First-principles data

With PET-OMat-S (machine-learned potential), we obtain for InAl5P6 (P3m1, #156) a Hill shear modulus of 42.79 GPa, a Hill Young's modulus E_H of 108.2 GPa, a second-order elastic constant C11 of 137.5 GPa, a second-order elastic constant C12 of 52.59 GPa, a second-order elastic constant C13 of 37.72 GPa and a second-order elastic constant C33 of 159.6 GPa.

With PBEsol, we obtain for VSe (P63/mmc, #194) (remark: not the ground state) a density of electronic states g(E) within roughly 0.2 eV on either side of the Fermi level of 0.964 states/eV per atom, an average Fermi velocity of 2.248 10⁵ m/s, a spin polarization near E_F of 43.16 % and a largest single-site spin moment (m_max) of 1.816 Bohr magnetons.